Simulation summary

LiMn₄Ni₃O₁₂ in No. 148 / PBE+U / formation energy from the elements -1.55 eV/atom
MoTaTe₄ in No. 164 / rev-vdW-DF2 / formation energy from the elements -0.27 eV/atom
Nb₂AuCuSi₄ in No. 115 / DFT-PBE (remark: doubtful: it includes the strain energy of another functional's geometry) / formation energy from the elements -0.36 eV/atom
La₃YO₆ in No. 8 / DFT-PBEsol / lattice parameter a 13.63 angstrom / unit-cell edge length b 3.857 angstrom / lattice parameter c 6.644 angstrom / density 6.539 g cm⁻³ / mean nearest-neighbor separation 2.326 angstrom / lattice angle β of the conventional cell 118.9 deg
ordered MgSe₀.₇₅S₀.₂₅ in No. 221 / MACE-MPA-0 (machine-learned potential) / longitudinal wave velocity of the polycrystalline aggregate 5.665 km s⁻¹ / aggregate shear-wave velocity V_S 3.397 km s⁻¹ / θ_D from the mean sound velocity 411.6 K
Sr2ZrSnO6 in I4/m / mBJ (remark: doubtful) / hole effective mass (harmonic mean over directions) 2.634 m_0
Mo₅RuAl₂ in No. 115, biaxially strained by -0.8% in the (110) plane / DFT-PBEsol / strain energy 2.671 meV/atom / average in-plane normal stress (+ tensile, − compressive) -3.595 GPa
Al₆Sb₅As in No. 6, +3% [100] uniaxial strain / RPBE / effective mass of electrons 0.13 m_0
2H-AgAlO₂ / GW (G0W0@PBE) / calculated minimum direct band gap 3.666 eV
TiNi₂Au in No. 225 / DFT-PBEsol / lowest q = 0 optical phonon frequency ν_opt (minus sign if imaginary) 152.1 1/cm
CoTe₂ in No. 164 / LDA+SOC / density of states N(E) averaged over approximately E_F ± 0.2 eV 0.529 states/eV per atom / ⟨v_F⟩ 5.129 10⁵ m/s
SnC₂ in No. 164 / DFT-PBEsol / density of states N(E) averaged over approximately E_F ± 0.2 eV 0.177 states/eV per atom
RbNaO in No. 129, at p = 3 GPa / HSE06@PBE / calculated minimum direct band gap 2.857 eV
Zn2SnGeO6 in R3 / DFT-PBE (remark: doubtful) / static dielectric constant ε_0 18.7
Li₃SbS₃ in No. 161 / DFT-PBEsol / hole effective mass (harmonic mean over directions) 1.409 m_0
Cd8S4Se3Te in Pm, -1% uniaxial strain along [001] / Stillinger-Weber (force field) / volume per atom 26.8 Å^3/atom
Sn₂SbI in No. 156 / DFT-PBE (remark: doubtful: the gap is so narrow that the bands may be crossed or inverted) / calculated minimum direct band gap 0.246 eV
Se in No. 152 / DFT (LDA) / Hill shear modulus 25.56 GPa / modulus of elasticity (Hill average) 63.08 GPa / C11 53.12 GPa / C12 15.39 GPa / C13 36.94 GPa [measured: shear modulus = 9 GPa, Young's modulus = 23.4 GPa (hexagonal, isotropic average of single-crystal elastic constants, ultrasonics), C11 = 18.7 GPa (hexagonal, single crystal, 300 K), C12 = 7.3 GPa (trigonal, single crystal, 298 K), C13 = 26.2 GPa (hexagonal, single crystal, 300 K)]
Rb₄Si₂GeCS₂ in No. 8 / PBEsol+D3(BJ) / volume per atom 25.6 Å^3/atom
Ir₄ZrGa₃ in No. 229 / PET-MAD-S 1.6 (machine-learned potential) / C11 175.3 GPa / C12 216.3 GPa / C44 79.06 GPa
GeSiCSn in R3m / PBE+rVV10L / density of states N(E) averaged over approximately E_F ± 0.2 eV 0.343 states/eV per atom / ⟨v_F⟩ 8.372 10⁵ m/s
ordered In₀.₂₅Ga₀.₇₅Te₀.₂₅Se₀.₇₅ in No. 156, biaxially strained by +1.5% in the (0001) plane / PBE+D3 (remark: doubtful: the gap is so narrow that the bands may be crossed or inverted) / calculated energy gap 0.14 eV
C14 ScFe2 in P63/mmc, +2% biaxial strain in the (0001) plane, other dimensions held / DFT-PBEsol / density of states N(E) averaged over approximately E_F ± 0.4 eV 0.947 states/eV per atom / spin polarisation near the Fermi level 4.75 % / highest spin magnetic moment among all atomic sites 1.649 μ_B / strain energy 10.13 meV/atom / average in-plane normal stress (+ tensile, − compressive) 6.258 GPa
WReO₆, nanosheet / DFT (LDA) (remark: doubtful) / density of states N(E) averaged over approximately E_F ± 0.2 eV 0.272 states/eV per atom